Q: What does optB88-vdW give for zinc blende Si0.5Ge0.5 (space group #216)?
A: The direction-averaged hole mass mh (harmonic mean) is 0.137 m0.

Task: estimate the mBJ result for ScAlGa2O6 (space group #8) (remark: doubtful).
Answer: direction-averaged hole mass mh (harmonic mean) 2.610 m0

Task: estimate the DFT (PBEsol) result for ordered Ge0.5Si2.5N4 (space group #6) (-3% biaxial strain in the (010) plane, other dimensions held).
Answer: direction-averaged hole mass mh (harmonic mean) 1.002 m0, energy relative to the unstrained structure 36.71 meV atom⁻¹ and avg. in-plane stress (+ = tension) -18.85 GPa

Q: What does DFT (PBE) give for LuGaO3 (space group I4/mcm) (remark: doubtful)?
A: The direction-averaged hole mass mh (harmonic mean) is 1.855 m0.